DFT results

Compound & System & Method & Electron affinity [eV] \\
\hline
Hf$_2$S$_3$Se$_3$Ti & ultrathin sheet, +1% biaxial strain in its plane & SCAN & 5.34 \\